Computed values

* LaYO2I2 (Imma, #74): MACE-MPA-0+D3(BJ) (machine-learned potential) shear modulus (Hill average) 24.86 GPa, Young's modulus (Hill average) 59.41 GPa, highest zone-centre vibration of the computed cell 519.5 cm⁻¹, energy of mixing from LaOI and YOI in the P4/nmm structure 17.73 meV/atom, Poisson's ratio (Hill average) 0.195
* TiSiO4 (Cmmm, #65): MACE-MPA-0 (machine-learned potential) shear modulus (Hill average) 153.7 GPa, Young's modulus (Hill average) 382.3 GPa, Poisson's ratio (Hill average) 0.244, longitudinal speed of sound in a polycrystal 10.41 km/s, transverse speed of sound in a polycrystal 6.061 km/s, elastic Debye temperature 953.4 K